DFT results

Compound, System, Theory, Remark, s-orbital spin population in the atom's PAW sphere [electrons], p component of the local spin magnetization in the PAW sphere [electrons]
reduced-density amorphous InGaZnO4 (ρ = 5.24 g cm⁻³), "O atom (neighbours Zn at 1.86 Å (which has 4 O), In at 2.17 Å (6 O), Ga at 2.21 Å (5 O), In at 2.21 Å (5 O); 2.59 Å from the defect) at an O vacancy (charge +1; the missing O was bonded to 2 In and 2 Zn; nearest metals In at 1.8 Å, In at 2.1 Å, Zn at 2.2 Å, Zn at 2.3 Å and Ga at 3.4 Å)", HSE06 on r2SCAN geometries, a learned potential made the glass; this form is never the stable one in HSE06, 0.004, 0.039